Simulation summary

Compound	Symmetry	Case	Method	Remark	Result
reactant complex of the gas-phase ligand exchange Sn(N(CH3)2)4 + BH3 → SnH(N(CH3)2)3 + BH2N(CH3)2	-	spin singlet	ωB97X-D3(BJ)	-	B-N bond distance (bond that forms during the reaction) 1.62 Å; B-N Mayer bond order (bond formed by the reaction) 0.70
non-crystalline In–Ga–Zn oxide with [In]:[Ga]:[Zn] = 3:2:1	-	Ga atom (bonded to 5 O; 3.01 Å from the defect) at interstitial H (charge -1; as a hydroxyl; nearest metals In at 2.6 Å, Zn at 2.6 Å, In at 2.7 Å, Ga at 2.8 Å and Ga at 3.0 Å)	LAK on r²SCAN geometries	such values missed their lab check; a learned potential made the glass; it may ionize in a larger cell; metals trap two of the electrons, and in HSE06 such forms are almost never as stable as charge +1	⁷¹Ga quadrupole coupling C_Q (eQV_zz/h) -25.8 MHz
gaseous SiCl2(SH)	-	name: dichloro(sulfanyl)silicon	binary-encounter-Bethe (BEB) theory on G0W0 levels//ωB97X-D3(BJ)	not checked against measurements	total EI cross section (10 eV) 0.131 Å²; total EI cross section (12 eV) 0.554 Å²; total EI cross section (15 eV) 2.37 Å²; total EI cross section (20 eV) 5.94 Å²; total EI cross section (30 eV) 10.5 Å²; total EI cross section (50 eV) 13.7 Å²
bare monoclinic HfO2(-111)	-	one impact of a neutral 50 eV Xe atom, incident along the normal, aimed at a point 0.1 Å from the highest Hf atom, on a line that passes 1.69 Å from O at the top and 0.10 Å from Hf 0.9 Å below the top, slab at 0 K, depths below the host's highest atom, negative above it	r²SCAN molecular dynamics	one trajectory, not a mean	total kinetic energy of the slab atoms after 45.4 fs 24.25 eV; total kinetic energy of the slab atoms after 81.2 fs 27.89 eV; total kinetic energy of the slab atoms after 110.9 fs 18.47 eV; total kinetic energy of the slab atoms after 139.2 fs 13.87 eV; total kinetic energy of the slab atoms after 167.8 fs 12.10 eV; total kinetic energy of the slab atoms after 209.6 fs 13.91 eV
Al2 Pt1	Fm-3m	CaF2 prototype, tensile axis ∥ [100], constant hydrostatic P = 8 GPa, other σ$_{ij}$ relaxed, σ = ε = 0 under pressure alone	r²SCAN	past the first instability in r2SCAN	lateral strain ε$_{lat}$ normal to the plane containing the load axis and [010] at 40% longitudinal tensile strain -11.8 %; lateral strain ε$_{lat}$ normal to the plane containing the load axis and [010] at 42.5% longitudinal tensile strain -12.2 %; lateral strain ε$_{lat}$ normal to the plane containing the load axis and [010] at 45% longitudinal tensile strain -12.6 %; lateral strain ε$_{lat}$ normal to the plane containing the load axis and [010] at 47.5% longitudinal tensile strain -12.9 %; lateral strain ε$_{lat}$ normal to the plane containing the load axis and [010] at 50% longitudinal tensile strain -13.3 %; lateral strain ε$_{lat}$ normal to the plane containing the load axis and [010] at 52.5% longitudinal tensile strain -13.6 %
a-GaZnO (Ga:Zn = 2:1)	-	O atom (bonded to 1 Ga and 2 Zn; 2.85 Å from the defect) at an O vacancy (charge 0; the missing O was bonded to 3 Ga; nearest metals Ga at 1.4 Å, Ga at 1.5 Å, Ga at 2.8 Å, Ga at 3.4 Å and Ga at 3.6 Å)	HSE06 on r²SCAN geometries	such values missed their lab check; a learned potential made the glass; includes a lasting rearrangement of the glass; the sign means little, as η is near 1	¹⁷O quadrupole coupling constant (C_Q) -3.93 MHz
CH$_{3}$CH$_{2}$OH* → CH$_{3}$CH$_{2}$O* + H* on Ir(111) precovered with 2.9 CH$_{2}$CHCH$_{2}$/nm²	-	A = 1.03 nm²	RPBE//rev-vdW-DF2	not checked against measurements; the layer rearranges into a higher form than its reference, and a lower one may exist	ΔE$_{r}$ (each adsorbed species calculated separately) 0.67 eV
quartz-type GeO$_{2}$	-	Ti$_{\mathrm{Ge}}$ defect, total magnetic moment 1 μB for q = +1 and 0 μB for q = 0	DD-r²SCAN	the same atoms are lower as another defect; such values missed their lab check	energy released on relaxing charge state +1 from the equilibrium geometry of charge state 0 to its own 1.34 eV; S (q = +1, from the q = 0 geometry) 35; effective vibrational energy ħΩ of the charge +1 state along the +1/0 configuration coordinate 34 meV; energy released on relaxing charge state 0 from the equilibrium geometry of charge state +1 to its own 1.63 eV; S (q = 0, from the q = +1 geometry) 33; effective vibrational energy ħΩ of the charge 0 state along the +1/0 configuration coordinate 44 meV
Mg1 Se8 Zn7	F-43m	Au$_{\mathrm{Zn}}$ defect, atomically ordered alloy, substitution at the 4b Wyckoff site, 4 neighbouring Se atoms, average site–Se distance 2.47 Å	DD-RSH-CAM	-	nearest-neighbour distance d$_{NN}$ of Au (neighbour: Se), charge +1 2.52 Å; displacement of Au from the lattice site in charge state +1 0.11 Å; nearest-neighbour distance d$_{NN}$ of Au (neighbour: Se), charge 0 2.54 Å; displacement of Au from the lattice site in charge state 0 0.06 Å; nearest-neighbour distance d$_{NN}$ of Au (neighbour: Se), charge -1 2.53 Å; displacement of Au from the lattice site in charge state -1 0.10 Å
GaAs	F-43m	ordered alloy with Bi on 1 of 8 As sites, neutral Ga8As7Bi cell of symmetry F-43m, in tension along [111], other stresses relaxed	r²SCAN	-	lateral strain in the [1-10] direction at 1% elongation -0.2 %; lateral strain in the [1-10] direction at 2.5% elongation -0.4 %; lateral strain in the [1-10] direction at 5% elongation -0.7 %; lateral strain in the [1-10] direction at 7.5% elongation -1.0 %; lateral strain in the [1-10] direction at 10% elongation -1.2 %; lateral strain in the [1-10] direction at 12.5% elongation -1.3 %
non-crystalline In–Ga–Zn oxide with [In]:[Ga]:[Zn] = 5:1:6	-	In atom (bonded to 5 O; 2.83 Å from the defect) at an O vacancy holding one H (charge +1; as H on metal; the missing O was bonded to 3 In and 1 Zn; nearest metals Zn at 2.0 Å, In at 2.3 Å, In at 2.4 Å, In at 2.8 Å and In at 2.8 Å)	r²SCAN	not checked against measurements; a learned potential made the glass; without the cell's charged background, about 0.2 eV higher per unit of positive charge; with the core hole its sign may differ	initial-state In 1s binding energy relative to the average for indium in the defect-free film 0.34 eV; In 1s BE shift (initial state only, same atom, defective minus pristine) -0.08 eV
cleavage of H$_{2}$O* into OH* + H* on a D0₂₃ ZrAl$_{3}$(110) slab terminated by Al	-	-	r²SCAN+rVV10//rev-vdW-DF2	the same calculation in rev-vdW-DF2 missed its lab check	activation barrier relative to the adsorbed reactant 0.49 eV; transition-state energy referenced to the vapour-phase reactant -0.18 eV
3C-GaP	-	Pd$_{\mathrm{Ga}}$ defect, charge 0, spin 3/2, about Td symmetry, nucleus: P with 1 Pd at 2.36 Å and 3 Ga at 2.36 Å, 2.36 Å from the atom with the most spin, mean of 4 alike	PBEsol on HSE06 geometries	the ground state is unsure	∫(ρ↑ − ρ↓) dV over the atom's Voronoi cell 0.280 electrons
a-GaZnO (Ga:Zn = 1:5)	-	Ga atom (neighbours O at 1.76, 1.78 and 1.80 Å; nearest metal Zn at 3.00 Å; 2.09 Å from the defect) at an O vacancy (charge +2; the missing O was bonded to 2 Ga and 1 Zn; nearest metals Ga at 2.1 Å, Zn at 2.6 Å, Zn at 3.0 Å, Ga at 3.3 Å and Zn at 3.4 Å)	HSE06 ΔSCF on r²SCAN geometries	not checked against measurements; a learned potential made the glass; without the cell's charged background, about 0.2 eV higher per unit of positive charge	core-electron binding energy shift ΔCEBE of Ga 2p from the Ga mean in the defect-free film 1.31 eV
the transition state of the gas-phase addition CrO2Cl2 + NH3 → Cr(NH2O)(OH)Cl2	-	singlet path, step 1 of 2	ωB97X-D3(BJ)	spin-contaminated	absolute net spin population of the first-reactant fragment 0.27
monolayer of MoS2, then modified (S replaced by O: 2.9 per nm²)	-	recoil ejection of Mo from the surface, kick along the outward normal to the Mo atom, which has 4 Mo-S and 2 Mo-O bonds to the surface and lies 1.66 Å below the highest atom, 1.40 nm² cell at 0 K, one trajectory after a recoil of 19.8 eV	r²SCAN molecular dynamics	-	restoring force on Mo at 81.66 fs 4.41 eV/Å; restoring force on Mo at 105.66 fs 1.80 eV/Å; restoring force on Mo at 133.37 fs 0.93 eV/Å; restoring force on Mo at 165.19 fs 0.48 eV/Å; restoring force on Mo at 204.19 fs 0.33 eV/Å